{"formula": "SnTa2S4Se2", "sg": "C2/m, #12", "xc": "LDA", "remark": "doubtful: it includes the strain energy of another functional's geometry", "ΔH_f [eV atom⁻¹]": -0.8}
{"formula": "Zn6HfO8 (zinc hafnium oxide)", "sg": "Fm-3m, #225", "xc": "MACE-MPA-0 (machine-learned potential)", "ΔH_f [eV atom⁻¹]": -1.8}
{"formula": "LiLaNCl", "sg": "R3m, #160", "xc": "PET-OMAD-S+D3(BJ) (machine-learned potential)", "ΔH_f [eV atom⁻¹]": -1.5}
{"formula": "Sn4Ge2SeTe5", "sg": "P3m1, #156", "xc": "LDA", "remark": "doubtful: it includes the strain energy of another functional's geometry", "ΔH_f [eV atom⁻¹]": -0.2}
{"formula": "Mn2WSi (manganese tungsten silicide)", "sg": "Ama2, #40", "xc": "HSE06", "remark": "doubtful: a missing or small moment may come from starting with too little spin, or none", "ΔH_f [eV atom⁻¹]": 0.8}
{"formula": "V-Co-Zn compound VCo2Zn", "sg": "Fm-3m, #225", "xc": "PET-OMat-S (machine-learned potential)", "ΔH_f [eV atom⁻¹]": -0.2}
{"formula": "Ca-Au-Ga compound Ca2AuGa3", "sg": "Cm, #8", "xc": "PBEsol", "ΔH_f [eV atom⁻¹]": -0.6}
{"formula": "Sr4N2ClI", "sg": "R-3m, #166", "xc": "WC", "remark": "doubtful: it includes the strain energy of another functional's geometry", "ΔH_f [eV atom⁻¹]": -1.4}